According to r2SCAN+rVV10, Ca1 P1 Sb2 [P4mm, no. 99] has a cell volume per atom of 28 Å^3/atom. At the r2SCAN+rVV10 level, Sr6RhIr [Amm2] shows a cell volume per atom of 36 Å^3/atom.